Simulation summary

Within r2SCAN, an extra magnesium atom in organosilicate glass (SiCOH) in which every Si bears one methyl group (+2 charge state, average over supercells) (remark: not checked against measurements; the glass is a bond-switching model) is found to have a migration barrier over 10 Å from the lowest-energy site of 2.15 eV.
Within PBEsol on r2SCAN geometries, an added Na atom in a-MgAl2O4 (+1 charge state, average over supercells) (remark: not checked against measurements; a learned potential made the glass) is found to have a migration barrier over 10 Å from the lowest-energy site of 2.39 eV.
Within DD-PBE0 on r2SCAN geometries, an extra Ca atom in amorphous SiO2 of ordinary density, built by bond switching (charge +2, mean over cells) (remark: not checked against measurements; the glass is a bond-switching model) is found to have a migration barrier over 10 Å from the lowest-energy site of 1.10 eV.
an extra Ru atom in amorphous LaAlO3 (charge 0, mean over cells) was studied in HSE06 on r2SCAN geometries (remark: not checked against measurements; a learned potential made the glass), where its migration barrier over 10 Å from the lowest-energy site equals 2.32 eV.